vdW-DF2 predicts that In4AlP3Sb2 (R3m, no. 160) has an enthalpy of formation of -0.18 eV/atom.
DFT (PBEsol) gives NiCuAl (Imm2, no. 44) (remark: doubtful: it includes the strain energy of another functional's geometry) an enthalpy of formation of -0.35 eV/atom.
DFT (PBEsol) gives N-phase NaNbO3 an enthalpy of formation of -2.54 eV/atom. In experiments on NaNbO3 (Pbcm), the formation enthalpy is -1315.9 kJ/mol (298 K).
DFT (PBEsol) gives Ti2N2S (Cmc21, no. 36) an enthalpy of formation of -1.31 eV/atom.